First-principles data

NF3 [I-43d, no. 220], element: F / BSE on r2SCAN / BSE depth of the lowest-energy F K-edge XAS peak below the CBM 8.7 eV / X-ray linear dichroism (XLD) at the fluorine K edge 0.00 Mb